First-principles data

Crystal, Space group, Case, Method, Remark, Top optical phonon [cm⁻¹]
Pb3Sn2S3Se2, R3m, at 0.5 GPa, DFT-PBEsol, without LO-TO splitting, 228
BaTeSe2, P4mm, -, PET-OMAD-S (machine-learned potential), without LO-TO splitting, 134
CaNiCN, P4/nmm, -, MACE-MPA-0 (machine-learned potential), without LO-TO splitting, 1327
Au3Cu, Pm-3m, -, EAM (force field), without LO-TO splitting, 170
LiLuS2, I41/amd, -, PET-OMat-S (machine-learned potential), without LO-TO splitting, 289
MoCo4, I4/m, -, DFT-r2SCAN, without LO-TO splitting, 246
Pd2Ag2Al, I4/mmm, -, EAM (force field), doubtful: it relaxed to a cell whose proportions differ from the given one's by over 8%; without LO-TO splitting, 284
Rb2LiYI6, Fm-3m, -, DFT-r2SCAN, without LO-TO splitting, 194
Ba3HfZr2O9, P-3m1, +3.38% shear strain between [0001] and [11-20], DFT-r2SCAN, without LO-TO splitting, 794
LaScO3, P63/mmc, -, r²SCAN+D3(BJ), without LO-TO splitting, 703
Cd2HgZnTe4, P3m1, -, DFT (LDA), without LO-TO splitting, 187
Heusler HfAu2In, -, -, WC, without LO-TO splitting, 142